DFT results

PBEsol predicts that MgZn2WN4 (space group I-42m) has a calculated min. direct gap of 2.240 eV. r2SCAN gives ordered Hf0.5Zr0.5O2 (space group Cmmm, orthorhombic) a calculated min. direct gap of 4.141 eV. DD-r²SCANH gives MgOCl (space group C2/m, monoclinic) a calculated min. direct gap of 7.678 eV. HSE06+D3 predicts that Zr3SeS5 (space group R3, rhombohedral) (+1% biaxial strain in the (0001) plane) has a calculated min. direct gap of 2.168 eV, a strain energy of 2.102 meV per atom and an average in-plane normal stress (+ tensile, − compressive) of 1.487 GPa. HSE06 gives strontium fluorotitanate (SrTiF6) (space group Fm-3m, cubic) (on the lattice of SrSnF6) a calculated min. direct gap of 7.015 eV. optB86b-vdW gives ordered MgSe0.5Te0.5 (space group R3m, rhombohedral) (-2.4% biaxial strain in the (0001) plane) a calculated min. direct gap of 1.664 eV. evGW@r²SCAN predicts that Sc2AlN3 (space group Immm, orthorhombic) (at 5 GPa) has a calculated min. direct gap of 3.199 eV. DD-RSH-CAM gives Ga2Al2NP3 (space group C2, monoclinic) a calculated min. direct gap of 1.792 eV. optB88-vdW gives diindium pentatelluride (In2Te5) (space group I4/m, tetragonal) (-3% biaxial strain in the (001) plane) a calculated min. direct gap of 0.884 eV. HSEsol predicts that NaLaHgBr6 (space group P312, trigonal) (at 1 GPa) has a calculated min. direct gap of 3.417 eV. PBEsol gives Na2Pb2S3 (space group C2/m, monoclinic) (-0.75% uniaxial strain along [001]) a calculated min. direct gap of 1.344 eV. WC predicts that tantalum(III) nitride (TaN) (space group I41md, tetragonal) has a calculated min. direct gap of 0.815 eV. HSEsol gives zinc tin diphosphide (ZnSnP2) (space group P-4m2, tetragonal) a calculated min. direct gap of 1.288 eV. Measurements on ZnSnP2 (I-42d) find a band gap of 1.66 eV. DD-RSH-CAM predicts that rock-salt CdS (space group Fm-3m) has a calculated min. direct gap of 2.866 eV. When CdS (P63mc) is measured, the band gap is 2.4 eV (295 K). HSE06 gives ScGaAlN3 (space group Imm2) (at 7.5 GPa) a calculated min. direct gap of 3.400 eV. HISS gives KScS2 (space group R-3m, rhombohedral) a calculated min. direct gap of 4.320 eV.